Simulation summary

amorphous SiO2 with 4.1 OH per nm², reaction O-[C10H23Si]* + HfCp(NMe2)3 → O-Hf(C5H5)(NMe2)2* + [C10H23Si]NMe2 (HfCp(NMe2)3 = (cyclopentadienyl)tris(dimethylamido)hafnium) at a full inhibitor layer of (dimethylamino)dimethyl(octyl)silane (bound by SiMe2(nOct)(NMe2) + H* → SiC10H23* + C2H7N; 2.8 per nm²), less one molecule per cell,, 1.45 nm² cell, gas at 10 Pa / transition-state theory on r2SCAN+rVV10 (remark: not checked against measurements; one patch of a glass that a learned potential made; the reference layer relaxed to a lower form; the slab has a lower form; with estimated vibrations) / log10 of the net rate per site in s⁻¹ at 150 °C, ignoring competing reactions -30.5 / log10 of the net rate per site in s⁻¹ at 250 °C, ignoring competing reactions -25.8 / log10 of the net rate per site in s⁻¹ at 350 °C, ignoring competing reactions -22.6